First-principles data

MS-PBEl run on Cr5NiTe8 (P2/m) finished: electronic density of states near the Fermi level (within about 0.4 eV) = 0.408 states/eV per atom, degree of spin polarisation around EF = 13.70 %, maximum local spin moment = 3.294 Bohr magnetons
BLYP run on V4CrS4 (I4/m) (remark: doubtful: it includes the strain energy of another functional's geometry) finished: formation enthalpy = -0.80 eV/atom
r²SCAN run on Bi5SiS5 (C2/m) finished: a = 13.11 Å, b-axis lattice constant = 5.803 Å, c = 8.119 Å, ρ_calc = 6.969 g cm⁻³, mean NN distance = 2.796 Å, β (conventional cell) = 107.9 °
LDA run on Zr3As4 (I-43d), -2.4% axial strain in the [001] direction finished: electronic density of states near the Fermi level (within about 0.4 eV) = 0.279 states/eV per atom
r²SCAN run on CsTlCu2F4 (I222) finished: average volume per atom = 19.9 Å³ per atom
GGA-PBEsol run on CaO2 (I4/mmm) finished: average volume per atom = 11.8 Å³ per atom
r²SCAN run on Ta3MoC4 (I4/mmm) finished: ρ_calc = 13.04 g cm⁻³, mean NN distance = 2.211 Å, a = 4.438 Å, c = 8.881 Å, avg. NN distance at the Ta site (6 neighbors) = 2.217 Å
MACE-MPA-0 (machine-learned potential) run on NaTbO2 (R-3m) finished: average volume per atom = 14.4 Å³ per atom
GGA-PBEsol run on Be4CdTe5 (P3m1) finished: theoretical band gap Eg = 0.91 eV
r²SCAN run on MnNi2Co (I4/mmm) finished: electronic density of states near the Fermi level (within about 0.2 eV) = 0.797 states/eV per atom, average vF = 3.142 10⁵ m/s, degree of spin polarisation around EF = -47.56 %, maximum local spin moment = 3.372 Bohr magnetons
DD-r²SCANH run on PbH3Br (Cmc21), at p = 5 GPa finished: theoretical band gap Eg = 4.46 eV
r²SCAN run on BaZrS4 (C2/c) finished: CBM effective mass = 1.94 mₑ
RPA@r²SCAN run on NiO2 (I41/amd) finished: energy difference ΔE with respect to the P-3m1 phase = 267.4 meV per atom
GLLB-SC run on Ca2GeO4 (I4/mmm), at 16 GPa finished: CBM effective mass = 0.51 mₑ
SCAN run on TlNbOBr4 (C2), ε_biax = -0.8% in the (010) plane finished: theoretical band gap Eg = 1.34 eV
r²SCAN+rVV10 run on Cr2OSBr2 (Pmmn), at p = 1 GPa finished: net magnetization = 1.00 μB per atom